Simulation summary

* V_Si near the Si2N2O/Si(001) interface, 2.1 Å into the Si from interface 2, at a site bonded to 4 Si: HSE06 (remark: one site in one model) net spin moment (charge state +2) 0.00 μB, shortest distance across the vacancy, Si-Si (charge state +2) 2.57 Å
* interstitial N near the interface of HfO2/SiO2 on Si(001) (model 2), 0.3 Å into the amorphous SiO2 from interface 3, the second interface of SiO2 with HfO2, bonded to 1 Hf + 1 O + 1 Si at charge 0, bonded to 1 O + 2 Si at charge -1: HSE06 (remark: one site in one model; its depth differs with its charge) net spin moment (charge state -1) 0.00 μB, length of the N atom's shortest bond, to O (charge state -1) 1.439 Å, intrinsic atomic orbital (IAO) charge of the N atom (charge state -1) -0.68 e
* interstitial-type O defect near the boundary of non-crystalline Al2O3 on non-crystalline SiO2, 3.4 Å into the amorphous Al2O3 from interface 1, bonded to 1 O + 1 Si at charge +1, bonded to 2 Si at charge -2: HSE06 (remark: one site in one model; its depth differs with its charge) net spin moment (charge state +1) 1 μB, length of the O atom's shortest bond, to O (charge state +1) 1.310 Å, intrinsic atomic orbital (IAO) charge of the O atom (charge state +1) -0.25 e, largest Hirshfeld spin of one atom, on O (charge state +1) 0.56 μB
* N_O point defect close to the interface of amorphous HfO2 on amorphous SiO2, 0.7 Å into the amorphous HfO2 from interface 1, at a site bonded to 1 Hf + 1 Si: HSE06 (remark: one site in one model) net spin moment (charge state -1) 0.00 μB, length of the N atom's shortest bond, to Si (charge state -1) 1.671 Å, intrinsic atomic orbital (IAO) charge of the N atom (charge state -1) -1.06 e
* Si dangling bond (backed by two Si and one Ge) with added F near the interface of nitrided SiO2 on Si0.75Ge0.25(110) strained to Si, 0.7 Å into the Si0.75Ge0.25 from interface 1: HSE06 (remark: one site in one model) net spin moment (charge state 0) 0.00 μB, length of the F atom's shortest bond, to Si (charge state 0) 1.610 Å, intrinsic atomic orbital (IAO) charge of the F atom (charge state 0) -0.54 e
* an O vacancy with added N near the interface of orthorhombic Hf0.5Zr0.5O2(100) on amorphous Al2O3, 0.7 Å into the amorphous Al2O3 from interface 1: HSE06 (remark: one site in one model; the defect moves or rebonds away from this site) net spin moment (charge state +1) 0.00 μB, length of the N atom's shortest bond, to O (charge state +1) 1.501 Å, intrinsic atomic orbital (IAO) charge of the N atom (charge state +1) -0.60 e
* Ga_Hf point defect close to the interface of amorphous HfO2 on amorphous In3GaZn2O8, 1.2 Å into the amorphous HfO2 from interface 2, at a site bonded to 6 O: HSE06 (remark: one site in one model) net spin moment (charge state 0) 1 μB, length of the Ga atom's shortest bond, to O (charge state 0) 1.894 Å, intrinsic atomic orbital (IAO) charge of the Ga atom (charge state 0) 1.00 e, largest Hirshfeld spin of one atom, on O (charge state 0) 0.66 μB
* interstitial C close to the interface of a nitrided SiO2 layer on 4H-SiC(11-20), 7.3 Å into the 4H-SiC from interface 2, bonded to 1 C + 2 Si at charge +2, bonded to 1 C + 3 Si at charge -2: HSE06 (remark: one site in one model) net spin moment (charge state -1) 1 μB, length of the C atom's shortest bond, to C (charge state -1) 1.412 Å, intrinsic atomic orbital (IAO) charge of the C atom (charge state -1) -0.71 e, largest Hirshfeld spin of one atom, on C (charge state -1) 0.36 μB
* Ga on Si's site near the interface of amorphous SiO2 on amorphous InGaZnO4 (model 2), 2.8 Å into the amorphous SiO2 from interface 1, at a site bonded to 4 O: HSE06 (remark: one site in one model) net spin moment (charge state -1) 0.00 μB, length of the Ga atom's shortest bond, to O (charge state -1) 1.800 Å, intrinsic atomic orbital (IAO) charge of the Ga atom (charge state -1) 1.20 e
* an Al vacancy near the interface of Si3N4 on the polar faces of Al0.25Ga0.75N, 5.8 Å into the Al0.25Ga0.75N from interface 1, the metal face, (0001), of Al0.25Ga0.75N against Si3N4, at a site bonded to 4 N: HSE06 (remark: one site in one model) net spin moment (charge state -1) 2 μB, shortest distance across the vacancy, N-N (charge state -1) 3.50 Å, largest Hirshfeld spin of one atom, on N (charge state -1) 0.73 μB
* interstitial oxygen near the interfaces of a Hf0.5Zr0.5O2/SiO2 bilayer dielectric on Si(001), 0.7 Å into the amorphous SiO2 from interface 2, the first interface of SiO2 with Hf0.5Zr0.5O2, bonded to 1 Hf + 2 Zr at charge 0, bonded to 1 Hf + 2 Si at charge -2: HSE06 (remark: one site in one model; the defect moves or rebonds away from this site) net spin moment (charge state 0) 0.00 μB, length of the O atom's shortest bond, to Hf (charge state 0) 2.031 Å, intrinsic atomic orbital (IAO) charge of the O atom (charge state 0) -0.78 e
* one O atom on free-standing monolayer h-BN with a four-atom hole (one N and its three neighbours) whose 6 rim atoms are replaced by O, at the transition state for passing through: HSE06-D3(BJ) on r²SCAN+rVV10 geometries (remark: the top is that of leaving the landing site, not of the opening itself; changing places with one of the sheet's atoms may be far easier) net spin moment 2 μB, calculated gap between the filled and empty levels at Γ (in a periodic sheet of 68 atoms) 3.75 eV
* interface-adjacent O interstitial in the HfO2/GaN(0001) heterostructure, 4.4 Å into the amorphous HfO2 from interface 2, the N face, (000-1), of GaN against HfO2, bonded to 3 Hf + 1 O at charge 0, bonded to 4 Hf at charge -2: HSE06 (remark: one site in one model) net spin moment (charge state -2) 0.00 μB, length of the O atom's shortest bond, to Hf (charge state -2) 2.050 Å, intrinsic atomic orbital (IAO) charge of the O atom (charge state -2) -0.74 e
* N dangling bond (backed by two Si) with S in place of the N near the interface of SiO2 on Si3N4, 4.4 Å into the amorphous Si3N4 from interface 1: HSE06 (remark: one site in one model) net spin moment (charge state +1) 1 μB, length of the S atom's shortest bond, to Si (charge state +1) 2.105 Å, intrinsic atomic orbital (IAO) charge of the S atom (charge state +1) -0.27 e, largest Hirshfeld spin of one atom, on S (charge state +1) 0.71 μB
* interstitial-type H defect near the boundary of non-crystalline La2O3 on non-crystalline SiO2, 3.1 Å into the amorphous La2O3 from interface 1, bonded to 1 La + 1 O at charge +1, bonded to 3 La at charge -1: HSE06 (remark: one site in one model) net spin moment (charge state +1) 0.00 μB, length of the H atom's shortest bond, to O (charge state +1) 0.966 Å, intrinsic atomic orbital (IAO) charge of the H atom (charge state +1) 0.35 e
* oxygen vacancy near the a-La2O3/a-HfO2 interface, 3.5 Å into the amorphous La2O3 from interface 1, at a site bonded to 4 La: HSE06 (remark: one site in one model; the defect moves or rebonds away from this site) net spin moment (charge state +2) 0.00 μB, shortest distance across the vacancy, La-La (charge state +2) 3.47 Å
* N vacancy with added H and F near the interface of Si3N4 on the polar faces of GaN, 1.2 Å into the amorphous Si3N4 from interface 1, the Ga face, (0001), of GaN against Si3N4: HSE06 (remark: one site in one model) net spin moment (charge state +3) 0.00 μB
* near-interface V_As plus O for Al2O3 on Ga-terminated GaAs(001), 1.7 Å into the GaAs from interface 1, the upper cation-terminated (001) face of GaAs against Al2O3: HSE06 (remark: one site in one model) net spin moment (charge state 0) 1 μB, length of the O atom's shortest bond, to Ga (charge state 0) 1.981 Å, intrinsic atomic orbital (IAO) charge of the O atom (charge state 0) -0.73 e, largest Hirshfeld spin of one atom, on Ga (charge state 0) 0.48 μB
* N_Si close to the SiO2–Si(001) interface, 1.4 Å into the Si from interface 2, at a site bonded to 4 Si: HSE06 (remark: one site in one model) net spin moment (charge state 0) 1 μB, length of the N atom's shortest bond, to Si (charge state 0) 1.806 Å, intrinsic atomic orbital (IAO) charge of the N atom (charge state 0) -1.03 e, largest Hirshfeld spin of one atom, on Si (charge state 0) 0.51 μB
* single O vacancy in the near-interface region of an amorphous Al2O3/(-201)-oriented β-Ga2O3 structure, 1.4 Å into the amorphous Al2O3 from interface 1, at a site bonded to 3 Al: HSE06 (remark: one site in one model) net spin moment (charge state +1) 1 μB, shortest distance across the vacancy, Al-Al (charge state +1) 3.17 Å, largest Hirshfeld spin of one atom, on Al (charge state +1) 0.36 μB
* Ga dangling-bond site backed by three N and substituted with Ge, near the interface of SiO2 on the polar orientations of Al0.25Ga0.75N, 0.5 Å into the Al0.25Ga0.75N from interface 1, the metal face, (0001), of Al0.25Ga0.75N against SiO2: HSE06 (remark: one site in one model) net spin moment (charge state -1) 1 μB, length of the Ge atom's shortest bond, to N (charge state -1) 2.043 Å, intrinsic atomic orbital (IAO) charge of the Ge atom (charge state -1) 0.68 e, largest Hirshfeld spin of one atom, on Ga (charge state -1) 0.53 μB
* extra Y atom in amorphous SiOₓ with x = 1.5, charge +3, mean over cells' lowest sites: r2SCAN (remark: the glass is a bond-switching model) net spin moment 0.0 μB
* Ga_Hf point defect close to the interface of amorphous HfO2 on amorphous InGaZn4O7, 0.4 Å into the amorphous HfO2 from interface 2, at a site bonded to 7 O: HSE06 (remark: one site in one model) net spin moment (charge state 0) 1 μB, length of the Ga atom's shortest bond, to O (charge state 0) 1.875 Å, intrinsic atomic orbital (IAO) charge of the Ga atom (charge state 0) 1.00 e, largest Hirshfeld spin of one atom, on O (charge state 0) 0.77 μB
* Ge dangling bond backed by Si_2Ge, with added Cl, in the interface region of SiO2 on a strain-relaxed Si0.25Ge0.75(001) substrate, 0.9 Å into the Si0.25Ge0.75 from interface 1: HSE06 (remark: one site in one model) net spin moment (charge state 0) 0.00 μB, length of the Cl atom's shortest bond, to Ge (charge state 0) 2.180 Å, intrinsic atomic orbital (IAO) charge of the Cl atom (charge state 0) -0.28 e
* nitrogen vacancy with an added hydrogen atom near the interface of Al2O3 deposited on Al0.25Ga0.75N(0001), 1.5 Å into the Al0.25Ga0.75N from interface 1, the Ga face, (0001), of Al0.25Ga0.75N against Al2O3: HSE06 (remark: one site in one model; the passivant doesn't stay bonded at the defect; its depth differs with its charge) net spin moment (charge state +3) 1 μB, length of the H atom's shortest bond, to O (charge state +3) 1.014 Å, intrinsic atomic orbital (IAO) charge of the H atom (charge state +3) 0.38 e, largest Hirshfeld spin of one atom, on Ga (charge state +3) 0.42 μB
* N_O point defect close to the interface of amorphous Al2O3 on amorphous InGaZn4O7, 1.0 Å into the amorphous InGaZn4O7 from interface 1, at a site bonded to 1 Al + 2 Ga + 1 Zn: HSE06 (remark: one site in one model) net spin moment (charge state +1) 0.00 μB, length of the N atom's shortest bond, to O (charge state +1) 1.422 Å, intrinsic atomic orbital (IAO) charge of the N atom (charge state +1) -0.65 e
* vacant O site near the amorphous SiO2/monolayer MoS2 interface, 4.1 Å into the amorphous SiO2 from interface 1, at a site bonded to 2 Si: HSE06+D3(BJ) (remark: one site in one model) net spin moment (charge state +2) 0.00 μB, shortest distance across the vacancy, Si-Si (charge state +2) 4.64 Å
* vacant O site near the amorphous Al2O3/monolayer MoS2 interface, 1.5 Å into the amorphous Al2O3 from interface 1, at a site bonded to 3 Al: HSE06+D3(BJ) (remark: one site in one model) net spin moment (charge state 0) 0.00 μB, shortest distance across the vacancy, Al-Al (charge state 0) 2.72 Å
* H_i near the HfO2/InAs(001) interface with In termination, 7.1 Å into the InAs from interface 2, the lower cation-terminated (001) face of InAs against HfO2, bonded to 1 As at charge +1, bonded to 1 In at charge -1: HSE06 (remark: one site in one model; its depth differs with its charge) net spin moment (charge state -1) 0.00 μB, length of the H atom's shortest bond, to In (charge state -1) 1.894 Å, intrinsic atomic orbital (IAO) charge of the H atom (charge state -1) -0.23 e
* single B atom on free-standing 1H-MoS2 (monolayer), O_S substitutional defect on the upper face, where it lands from below: HSE06-D3(BJ) on r²SCAN+rVV10 geometries (remark: bonds of the sheet break open) net spin moment 1 μB, calculated gap between the filled and empty levels at Γ (in a periodic sheet of 81 atoms) 1.60 eV
* interstitial O near the interface of amorphous HfO2 on amorphous InGa3Zn2O8, 1.1 Å into the amorphous InGa3Zn2O8 from interface 1, bonded to 1 Hf + 1 O at charge +2, bonded to 1 Ga + 1 Hf + 1 In at charge -2: HSE06 (remark: one site in one model) net spin moment (charge state 0) 0.00 μB, length of the O atom's shortest bond, to O (charge state 0) 1.430 Å, intrinsic atomic orbital (IAO) charge of the O atom (charge state 0) -0.42 e
* nitrogen substituting for silicon with added hydrogen close to the interface between Si4O5N2 and Si(001), 7.3 Å into the Si from interface 1: HSE06 (remark: one site in one model) net spin moment (charge state +2) 0.00 μB